First-principles data

Calculations on Al<sub>3</sub>Zr (I4/mmm) (D0₂₃, shear on the (001) plane in the [010] direction, remaining stress components relaxed to zero) with RPBE yield a true shear stress τ at γ = 1.4% of 1.12 GPa, a true shear stress τ at γ = 3.5% of 2.79 GPa, a true shear stress τ at γ = 7% of 5.43 GPa, a true shear stress τ at γ = 10.5% of 7.73 GPa, a true shear stress τ at γ = 14% of 9.47 GPa and a true shear stress τ at γ = 17.5% of 10.7 GPa.